Task: estimate the r2SCAN result for Ba₂ScBiSn₂O₉ [Cmmm].
Answer: calculated energy band gap 2.64 eV

Task: estimate the PBEsol+SOC result for TiCo₄Al₃ [I4/mmm].
Answer: mean density of states in a window of roughly ±0.2 eV centred on EF 0.645 states/eV per atom, largest atomic spin magnetic moment 0.276 μ_B and largest orbital moment magnitude on any atom 0.006 μ_B